Q: What does PBEsol ΔSCF on r²SCAN+rVV10 geometries give for a surface Ti atom (bonded to 5 N, and to N of the adsorbate; 0.1 Å below the adsorbate-free surface's top heavy atom) beside intact adsorbed HNMe2 on clean TiN(100) surface (surface concentration Γ = 0.86 nm⁻²) (remark: its lab check passed, but had no case like this)?
A: The core-level Ti 2p3/2 binding-energy shift (relative to the substrate's own line) is 0.13 eV.

Task: estimate the r²SCAN ΔSCF on r²SCAN+rVV10 geometries result for a surface Ti atom (bonded to 8 Si, and to Cl and Mo of the adsorbate; 0.1 Å above the adsorbate-free surface's top heavy atom) beside reacted MoO2Cl2 (split into ClMoO2 (on Si and Ti) and Cl (on Ti)) on clean C54-TiSi2(001) (surface concentration Γ = 0.64 nm⁻²) (remark: its lab check passed, but had no case like this; the thin slab distorts; the surface is metastable, as it has a lower form; other products may be lower).
Answer: core-level Ti 2p3/2 binding-energy shift (relative to the substrate's own line) 0.64 eV, initial-state part of the Ti 2p3/2 shift (relative to the substrate's own line) 0.91 eV and final-state (screening) part of the Ti 2p3/2 shift (relative to the substrate's own line) -0.27 eV